| compound | space group | functional | calculated band gap [eV] |
|---|---|---|---|
| orthorhombic BaMg2Se2S | Imm2, no. 44 | DD-RSH-CAM | 3.11 |